When Ga migration by the vacancy mechanism in V2N (P-31m) (on V's site, paired with a vacancy of V) is calculated with DFT-r2SCAN (remark: not checked against measurements; activation energies built on it missed their lab check), the activation energy for migration within the (001) plane is 2.86 eV, the upper limit on the migration energy for diffusion in all three dimensions is 2.99 eV and the peak energy of the highest impurity–vacancy exchange step, measured from the most strongly bound impurity–vacancy pair is 0.64 eV.

We ran DFT-HSE06 on F migration by the vacancy mechanism in cubic Sc2O3 (Ia-3) (path: the lowest for long-range travel, on O's site, paired with a vacancy of O, charge +1) (remark: not checked against measurements) and found that its migration energy is 2.27 eV.

We ran DFT-PBEsol on diffusion of the N_O-Vac_O complex in hafnon (hafnium orthosilicate) (path: the lowest for long-range travel along one line, charge -1) (remark: not checked against measurements) and found that its migration energy is 3.65 eV.

We ran DFT-r2SCAN on La migration by the vacancy mechanism in Ni2Si (Pnma) (on Ni's site, paired with a vacancy of Ni, axes b < a < c) (remark: not checked against measurements; the whole cell distorts, so it may depend on the cell's size; activation energies built on it missed their lab check) and found that its E_m along [010] is 2.40 eV, its upper limit on the migration energy for diffusion in all three dimensions is 2.67 eV and its peak energy of the highest impurity–vacancy exchange step, measured from the most strongly bound impurity–vacancy pair is 2.40 eV.

We ran RPBE on r²SCAN geometries on gold vacancy hopping in gold (Fm-3m) (self-diffusion) (remark: not checked against measurements) and found that its activation energy for migration in three dimensions is 0.48 eV.

When antimony hopping between interstitial positions in zincblende gallium(III) arsenide (F-43m) (path: the lowest for long-range travel, charge +1) is calculated with DFT-r2SCAN, the migration energy is 0.91 eV.

We ran DFT-r2SCAN on diffusion of the pair of substitutional Mn and a vacancy on Ni sites along the (110) twin boundary in MnP-type NiSi (remark: not checked against measurements) and found that its activation energy for migration along [001] is 2.25 eV, its activation energy for migration along [1-10] is 2.25 eV, its lowest-direction migration energy relative to bulk is -0.21 eV and its migration barrier in the easiest direction minus the bulk's, plus the segregation energy is -0.88 eV.

When Ta migration by the vacancy mechanism in RhAl (Pm-3m) (on Al's site, paired with a vacancy of Al) is calculated with RPBE on r²SCAN geometries (remark: not checked against measurements; activation energies built on it missed their lab check), the activation energy for migration in three dimensions is 3.10 eV and the peak energy of the highest impurity–vacancy exchange step, measured from the most strongly bound impurity–vacancy pair is 3.10 eV.

When diffusion of the pair of substitutional Ru and a vacancy on Al sites along the Σ5 (310)[001] symmetric tilt grain boundary in CsCl-type IrAl is calculated with DFT-r2SCAN (remark: not checked against measurements; not relaxed in its magnetic state), the activation energy for migration along [001] is 0.97 eV.

We ran RPBE on diffusion of the pair of substitutional Ni and a vacancy on Cu sites along the (211) twin boundary in θ-CuAl2 (remark: not checked against measurements; a path might leave an antisite behind; may depend on the cell's width; a lower path may exist) and found that its activation energy for migration along [01-1] is 1.69 eV, its E_a for in-plane migration perpendicular to [01-1] is 1.69 eV, its lowest-direction migration energy relative to bulk is 0.42 eV and its migration barrier in the easiest direction minus the bulk's, plus the segregation energy is -0.03 eV.

When cadmium diffusion via vacancies in titanium disilicide (Fddd) (on Si's site, paired with a vacancy of Si, axes a < b < c) is calculated with optB86b-vdW on r²SCAN geometries (remark: not checked against measurements; activation energies built on it missed their lab check), the activation energy for migration within the (001) plane is 0.93 eV, the upper limit on the migration energy for diffusion in all three dimensions is 1.17 eV and the peak energy of the highest impurity–vacancy exchange step, measured from the most strongly bound impurity–vacancy pair is 0.88 eV.

When diffusion of the interstitial H along the coincidence interface of RuAl(110) with O-terminated α-quartz SiO2(0001) (matched at 10:6 surface cells, rotated by 0°, SiO2 strained by 1.1% and -1%) is calculated with DFT-r2SCAN (remark: this method missed its lab check; an idealized interface; some host atoms leave their sites in the lowest form; the host has moments that may be an artifact; not relaxed in its magnetic state; the interface was relaxed in a higher electronic state), the activation energy for migration along [001] is 1.23 eV, the activation energy for migration along [1-10] is 1.02 eV, the lowest-direction migration energy relative to bulk is 0.83 eV and the migration barrier in the easiest direction minus the bulk's, plus the segregation energy is -0.34 eV.

When Cu migration by the interstitial mechanism in Ni3Si (Pm-3m) is calculated with PBEsol on r²SCAN geometries (remark: not checked against measurements), the activation energy for migration within the (100) plane is 0.40 eV, the activation energy for migration in three dimensions is 1.31 eV, the transition-state solution energy of Cu, highest saddle, vs. elemental bulk Cu is 4.41 eV, the energy cost of the true interstitial over the most stable form, where it replaces a host atom on its site is 0.25 eV and the direct interstitial hopping barrier (no intermediate substitutional configuration) is 1.09 eV.

When cobalt hopping between interstitial positions in c-boron arsenide (path: the lowest for long-range travel, charge 0) is calculated with DFT-r2SCAN (remark: not checked against measurements), the migration energy is 1.42 eV, the ΔV_m (> 0 if the migration barrier rises under compression) is 4.2 Å^3, the dE_m/dε for in-plane biaxial strain, (001) plane (ε > 0 in tension, min. over orientations) is -71 meV/%, the strain derivative of the migration barrier for biaxial strain in the (001) plane (tensile positive), maximum over orientations is -50 meV/%, the (∂E_m/∂ε)_min over orientations, uniaxial stress along [110], tension positive is -58 meV/% and the highest change in migration barrier per unit tensile strain over all orientations, uniaxial stress along [110] is 9 meV/%.

When iridium diffusion via vacancies in hafnium diboride (P6/mmm) (on Hf's site, paired with a vacancy of Hf) is calculated with RPBE on r²SCAN geometries (remark: not checked against measurements; activation energies built on it missed their lab check), the activation energy for migration within the (001) plane is 4.81 eV, the upper limit on the migration energy for diffusion in all three dimensions is 7.90 eV and the peak energy of the highest impurity–vacancy exchange step, measured from the most strongly bound impurity–vacancy pair is 2.52 eV.

We ran DFT-r2SCAN on germanium diffusion via vacancies in titanium monosilicide (Pnma) (on Si's site, paired with a vacancy of Si, axes b < c < a) (remark: not checked against measurements; activation energies built on it missed their lab check) and found that its E_m along [100] is 3.22 eV, its upper limit on the migration energy for diffusion in all three dimensions is 3.25 eV and its peak energy of the highest impurity–vacancy exchange step, measured from the most strongly bound impurity–vacancy pair is 2.79 eV.

When germanium diffusion via vacancies in platinum dialuminide (Fm-3m) (on Al's site, paired with a vacancy of Al) is calculated with optB86b-vdW on r²SCAN geometries (remark: not checked against measurements; activation energies built on it missed their lab check), the activation energy for migration in three dimensions is 1.11 eV and the peak energy of the highest impurity–vacancy exchange step, measured from the most strongly bound impurity–vacancy pair is 1.11 eV.

We ran DFT-HSE06 on Fe migration by the vacancy mechanism in BN (F-43m) (path: the lowest for long-range travel, on B's site, paired with a vacancy of B, charge -3) (remark: not checked against measurements) and found that its migration energy is 4.56 eV, its ΔV_m (> 0 if the migration barrier rises under compression) is 1.7 Å^3, its dE_m/dε for in-plane biaxial strain, (001) plane (ε > 0 in tension, min. over orientations) is -192 meV/%, its strain derivative of the migration barrier for biaxial strain in the (001) plane (tensile positive), maximum over orientations is 153 meV/%, its (∂E_m/∂ε)_min over orientations, uniaxial stress along [110], tension positive is -204 meV/% and its highest change in migration barrier per unit tensile strain over all orientations, uniaxial stress along [110] is 102 meV/%.

We ran PBEsol on r²SCAN geometries on tin hopping between interstitial positions in tantalum mononitride (P-62m) (remark: not checked against measurements) and found that its E_m along [001] is 3.21 eV and its upper limit on the migration energy for diffusion in all three dimensions is 3.98 eV.

We ran PBEsol on r²SCAN geometries on rhenium diffusion via vacancies in zirconium (P6_3/mmc) (on Zr's site, paired with a vacancy of Zr) (remark: not checked against measurements) and found that its activation energy for migration within the (001) plane is 1.12 eV, its upper limit on the migration energy for diffusion in all three dimensions is 1.31 eV, its peak energy of the highest impurity–vacancy exchange step, measured from the most strongly bound impurity–vacancy pair is 1.12 eV and its binding energy of the solute–vacancy pair (positive values mean binding) is 0.36 eV.

We ran DFT-r2SCAN on manganese hopping between interstitial positions in hafnium monocarbide (Fm-3m) (remark: not checked against measurements) and found that its activation energy for migration in three dimensions is 1.45 eV and its transition-state solution energy of Mn, highest saddle, vs. elemental bulk Mn is 7.92 eV.

When zirconium diffusion via vacancies in tantalum hemicarbide (P-3m1) (on Ta's site, paired with a vacancy of Ta) is calculated with optB86b-vdW on r²SCAN geometries (remark: not checked against measurements; activation energies built on it missed their lab check), the activation energy for migration within the (001) plane is 3.47 eV, the upper limit on the migration energy for diffusion in all three dimensions is 5.93 eV and the peak energy of the highest impurity–vacancy exchange step, measured from the most strongly bound impurity–vacancy pair is 3.47 eV.

When rhodium diffusion via vacancies in trimolybdenum silicide (Pm-3n) (on Mo's site, paired with a vacancy of Mo) is calculated with DFT-r2SCAN (remark: not checked against measurements; an upper bound; activation energies built on it missed their lab check), the E_m along [010] is 2.99 eV, the upper limit on the migration energy for diffusion in all three dimensions is 3.12 eV and the peak energy of the highest impurity–vacancy exchange step, measured from the most strongly bound impurity–vacancy pair is 2.01 eV.

When chromium hopping between interstitial positions in niobium disilicide (P6_222) is calculated with DFT-r2SCAN (remark: not checked against measurements), the E_m along [001] is 1.77 eV, the activation energy for migration in three dimensions is 1.81 eV and the transition-state solution energy of Cr, highest saddle, vs. elemental bulk Cr is 4.73 eV.